Computed values

According to DD-RSH-CAM, the Hf_Mo defect in 3R-molybdenum disulfide [R3m, No. 160] has a nearest-neighbour Hf–S distance, charge state -1 of 2.49 Å, a displacement of Hf from the lattice site in charge state -1 of 0.01 Å, a nearest-neighbour Hf–S distance, charge state -2 of 2.49 Å and a displacement of Hf from the lattice site in charge state -2 of 0.00 Å.
At the HSE level, Hf_ad on free-standing ML 2H-WS2 (remark: the same atoms are lower as another defect; such sites, shapes and spins missed their lab check) shows a nearest-neighbour Hf–S distance in charge state -1 of 2.29 Å, a z(Hf) − z(outer atomic plane), charge state q = -1 of 1.00 Å and a net Bader charge of Hf in the -1 charge state of 1.46 e.